Computed values

HSE06-D3(BJ)//r2SCAN+rVV10 with a ωB97M-V cluster correction run on α-cristobalite SiO2(101) with 4.9 single silanols per nm², reaction Si-O-H* + SiCl4 → Si-O-SiCl3* + HCl (next cycle's ligand exchange; following O-H* + SiCl4 → O-SiCl3* + HCl and then O-SiCl3* + H2O → O-SiCl2(OH)* + HCl and then O-SiCl2(OH)* + H2O → O-SiCl(OH)2* + HCl and then O-SiCl(OH)2* + H2O → O-Si(OH)3* + HCl; the grafted Si is bonded to one O of the surface), 1.63 nm² cell (remark: r2SCAN+rVV10 missed its lab check on barriers; a higher saddle may lie on the way) finished: Ea (from the adsorbed state) = 0.97 eV, ΔE‡ relative to separated reactants = 0.46 eV, activation barrier for the reverse reaction, starting from the adsorbed products = 1.09 eV, effective activation barrier E_eff (maximum height of any state above any preceding state, desorption included) = 0.97 eV